Relaxed structures from a DFT study of I on Se's site at the I2 stacking fault on (0001) in CdSe (P63mc)

They can include metastable forms, forms that only their symmetry keeps from distorting, and reference structures, such as a clean host or a free molecule. Many lattices were held, and may come from another functional. Learned potentials proposed many of the starting structures, and made any amorphous part.

A periodic cell with the fault and a point defect at one site (96 Cd, 1 I and 95 Se atoms, charge +1), relaxed in r2SCAN:
192
Lattice="13.0401 -7.5287 0 0 15.0574 0 -2.1733 -1.2548 28.355" pbc="T T T"
Cd 10.845 -3.755 0.044
Cd 8.725 -0.006 0.01
Cd 13.027 0.029 0.009
Cd 10.843 3.738 0.008
Cd 6.535 3.774 0.045
Cd 8.66 7.521 0.007
Cd 4.356 7.558 0.01
Cd 2.171 11.27 0.044
Cd 6.539 11.266 0.009
Cd 4.637 -0.17 0.115
Cd 2.17 4.096 0.114
Cd 12.751 7.362 0.114
Se 6.524 -3.768 2.667
Se 10.867 -3.766 2.689
Se -0.02 -0.012 2.711
Se 4.367 -0.013 2.712
Se 8.698 -0.003 2.667
Se 2.172 3.785 2.711
Se 6.519 3.763 2.69
Se 10.862 3.761 2.665
Se 0 7.533 2.667
Se 4.347 7.533 2.668
Se 8.689 7.525 2.665
Se 2.172 11.293 2.69
Cd 2.173 1.253 3.536
Cd 10.836 -6.269 3.592
Cd 4.356 -2.541 3.592
Cd 8.689 -2.508 3.572
Cd 6.55 1.261 3.592
Cd 10.867 1.255 3.57
Cd -0.021 5.041 3.591
Cd 4.366 5.04 3.592
Cd 8.698 5.021 3.571
Cd 2.173 8.777 3.572
Cd 6.521 8.782 3.57
Cd -0.011 12.518 3.592
Se 10.864 -6.273 6.237
Se 4.349 -2.514 6.237
Se 8.692 -2.509 6.224
Se 2.173 1.254 6.191
Se 6.525 1.257 6.237
Se 10.869 1.256 6.223
Se -0.002 5.022 6.236
Se 4.351 5.021 6.237
Se 8.699 5.022 6.224
Se 2.174 8.781 6.224
Se 6.523 8.784 6.223
Se 0 12.544 6.238
Cd 6.525 -3.767 7.121
Cd 10.862 -3.761 7.119
Cd 0.005 0.003 7.106
Cd 4.342 0.003 7.102
Cd 8.702 -0.002 7.116
Cd 2.174 3.758 7.101
Cd 6.53 3.769 7.118
Cd 10.864 3.762 7.122
Cd 0.001 7.533 7.12
Cd 4.35 7.535 7.115
Cd 8.69 7.526 7.122
Cd 2.174 11.286 7.119
Se 6.521 -3.761 9.773
Se 10.869 -3.764 9.772
Se 0.005 0.004 9.761
Se 4.345 0.005 9.758
Se 8.699 0.001 9.768
Se 2.176 3.761 9.757
Se 6.528 3.77 9.771
Se 10.869 3.767 9.774
Se 0.003 7.529 9.773
Se 4.349 7.534 9.768
Se 8.697 7.531 9.774
Se 2.174 11.296 9.772
Cd 10.873 -6.274 10.646
Cd 4.347 -2.501 10.642
Cd 8.697 -2.508 10.645
Cd 2.175 1.256 10.648
Cd 6.521 1.256 10.63
Cd 10.87 1.257 10.646
Cd 0.007 5.016 10.642
Cd 4.347 5.02 10.63
Cd 2.175 8.787 10.645
Cd 6.522 8.786 10.646
Cd 0.002 12.555 10.646
Cd 8.699 5.023 10.657
Se 10.872 -6.274 13.305
Se 4.344 -2.501 13.301
Se 8.696 -2.507 13.301
Se 2.174 1.256 13.304
Se 6.522 1.256 13.289
Se 10.869 1.256 13.301
Se 0.005 5.014 13.3
Se 4.348 5.022 13.289
Se 8.7 5.024 13.312
Se 2.176 8.787 13.3
Se 6.522 8.786 13.301
Se 0.002 12.554 13.304
Cd 8.697 -5.018 14.167
Cd 6.522 -1.251 14.165
Cd 10.873 -1.255 14.166
Cd 2.172 -1.25 14.185
Cd 0.003 2.508 14.185
Cd 4.352 2.514 14.16
Cd 8.693 2.509 14.166
Cd 2.176 6.276 14.165
Cd 6.518 6.275 14.166
Cd 10.873 6.279 14.191
Cd 0.002 10.043 14.167
Cd 4.349 10.045 14.165
Se 8.693 -5.018 16.83
Se 6.522 -1.254 16.828
Se 10.868 -1.252 16.829
Se 2.169 -1.249 16.849
Se 0.001 2.505 16.849
Se 4.349 2.512 16.824
Se 8.691 2.508 16.829
Se 2.174 6.277 16.827
Se 6.516 6.275 16.829
Se 0 10.039 16.829
Se 4.348 10.04 16.829
Se 10.872 6.278 16.853
Cd 6.52 -3.762 17.698
Cd 10.864 -3.76 17.696
Cd 0.001 0.002 17.744
Cd 4.353 0.005 17.694
Cd 8.695 -0.001 17.701
Cd 2.179 3.769 17.694
Cd 6.521 3.766 17.699
Cd 10.864 3.759 17.696
Cd 0.001 7.53 17.699
Cd 4.346 7.532 17.701
Cd 8.686 7.531 17.697
Cd 2.175 11.291 17.696
Se 6.518 -3.764 20.368
Se 10.855 -3.757 20.366
Se -0.001 0 20.419
Se 4.358 0.006 20.365
Se 8.692 0 20.37
Se 2.184 3.772 20.364
Se 6.52 3.765 20.368
Se 10.864 3.751 20.367
Se -0.001 7.528 20.368
Se 4.345 7.529 20.37
Se 8.68 7.535 20.367
Se 2.173 11.28 20.366
Cd 8.687 -5.016 21.238
Cd 2.202 -1.271 21.211
Cd 6.524 -1.258 21.238
Cd 10.866 -1.249 21.238
Cd 0 2.544 21.211
Cd 4.35 2.512 21.237
Cd 8.687 2.506 21.239
Cd 2.172 6.28 21.238
Cd 6.513 6.271 21.239
Cd 10.837 6.257 21.211
Cd -0.001 10.033 21.238
Cd 4.351 10.036 21.238
Se 8.685 -5.016 23.913
Se 2.217 -1.283 23.897
Se 6.522 -1.262 23.91
Se 10.868 -1.248 23.91
Se 4.35 2.512 23.912
Se 8.683 2.506 23.911
Se -0.003 2.562 23.897
Se 10.817 6.245 23.897
Se 2.168 6.28 23.91
Se 6.512 6.267 23.911
Se -0.002 10.03 23.913
Se 4.352 10.036 23.91
Cd -0.004 -0.002 24.399
Cd 6.514 -3.763 24.801
Cd 10.841 -3.75 24.781
Cd 4.369 0.011 24.781
Cd 8.691 -0.002 24.78
Cd 10.862 3.734 24.782
Cd 2.194 3.779 24.781
Cd 6.52 3.764 24.8
Cd -0.002 7.524 24.801
Cd 4.343 7.528 24.78
Cd 8.664 7.54 24.781
Cd 2.173 11.264 24.781
Se 8.692 -0.001 27.448
Se 4.345 7.527 27.448
Se 6.516 -3.764 27.469
Se 10.821 -3.739 27.456
I 0.001 -0.003 27.451
Se 4.391 0.022 27.456
Se 10.863 3.713 27.456
Se 2.213 3.79 27.456
Se 6.519 3.763 27.468
Se -0.001 7.525 27.469
Se 8.647 7.551 27.456
Se 2.174 11.24 27.456
